DFT results

Cu(HSO₄)₂ (copper(II) hydrogen sulfate) (P2₁/c) by r²SCAN+U → magnetisation 0.078 T
FeHg₃O₂F₆ (R-3m) by r²SCAN+U+rVV10 → magnetisation 0.41 T, spin polarisation at Fermi level 2 %
CrFeCuO₄ (P4₁22) by r²SCAN+U → magnetisation 0.16 T
Pd₂NiK₃O₆ (C2/m) by r²SCAN+U → magnetisation 0.23 T